Calculations on O-vacancy defect near the interface between HfO2 and Ge(001) (1.2 Å into the amorphous HfO2 from interface 1, the upper (001) face of Ge against HfO2, at a site bonded to 1 Ge + 1 Hf) with DFT (r2SCAN) (remark: one site in one model; one charge is only metastable; not converged with the cell's size; the same calculation in HSE06 missed its lab check) yield a thermodynamic transition level ε(+1/0) relative to the Ge valence band maximum of -0.19 eV.